With AM05, we obtain for Mo2ZnMgO8 (P2) (+0.75% shear deformation between [010] and [001]) (remark: doubtful: the differences between the cells may be largely numerical noise or rounding) an orientationally averaged effective hole mass (harmonic average) of 2.265 m_0.
Calculations on HfGeSi2O8 (P3) (+1.6% biaxial strain parallel to (0001)) with GGA-PBEsol (remark: doubtful) yield an orientationally averaged effective hole mass (harmonic average) of 2.352 m_0.
With GGA-PBEsol, we obtain for TaLi3O4 (Pmn21) (P = 5 GPa) an orientationally averaged effective hole mass (harmonic average) of 2.056 m_0.
With GGA-PBEsol, we obtain for CsBr3 (R-3m) an orientationally averaged effective hole mass (harmonic average) of 1.709 m_0.
With r2SCAN+D3(BJ), we obtain for Ga7InSe5S3 (P3m1) an orientationally averaged effective hole mass (harmonic average) of 0.398 m_0.
With GLLB-SC, we obtain for SnGe3Se3Te (Pm) (+2.25% shear strain between [010] and [100]) an orientationally averaged effective hole mass (harmonic average) of 0.441 m_0.
Calculations on Mo2ZrO8 (P-3m1) (ε_[1-100] = -1%, uniaxial) with r2SCAN+D3(BJ) (remark: doubtful: it relaxed to a cell whose proportions differ from the given one's by over 8%) yield an orientationally averaged effective hole mass (harmonic average) of 2.951 m_0, a strain energy E_s of -1.599 meV per atom and a tension-positive uniaxial stress of 1.573 GPa.
With HISS, we obtain for RbCl2 (I4/mmm) (+3% biaxial strain parallel to (110)) (remark: doubtful) an orientationally averaged effective hole mass (harmonic average) of 1.853 m_0.